DFT results

crystal & symmetry & system & method & remark & result \\
\hline
C4H6N2Te2Pb & Pmmn & at 1 GPa & HSE06+D3 & - & V/N 15.9 A^3/atom \\
AgLuMo2O8 & P-3m1 & at 5 GPa & PET-OMat-S (machine-learned potential) & - & V/N 15.6 A^3/atom \\
CoMoW2 & R-3m & - & EAM (force field) & without LO-TO splitting & maximum zone-center phonon frequency (no LO-TO splitting) 232 cm^-1 \\
Pd2PtZn6 & C2/m & - & DFT-PBEsol & - & theoretical density 10.69 g/cm3; average nearest-neighbor distance 2.566 Å; unit-cell edge length a 8.872 Å; b-axis length 3.838 Å; unit-cell edge length c 7.971 Å; lattice angle β of the conventional cell 113.7 degrees \\
CdPbS2 & I-42d & - & DFT (r2SCAN) & - & V/N 27.2 A^3/atom \\
Cu4As6N12O & I-43m & on the lattice of Cu4P6N12O & DFT-PBEsol & - & DOS near EF (about ±0.4 eV) 0.453 states/eV per atom \\
Y2ScAlO6 & C2/m & - & SevenNet-0+D3(BJ) (machine-learned potential) & - & bulk modulus 171 GPa \\
FeMn5 & Cm & - & MEAM (force field) & - & V/N 12.3 A^3/atom \\